We ran HISS on S at the C site with added H near the interface between SiO2 and 4H-SiC(11-20) (interface 1, depth 2.2 Å on the 4H-SiC side) (remark: one site in one model; shallow levels aren't counted; includes a wider rearrangement of the stack) and found that its favoured charge state with the Fermi energy at the 4H-SiC VBM is 2 e and its equilibrium defect charge with EF aligned to the bottom of the conduction band of 4H-SiC is -1 e.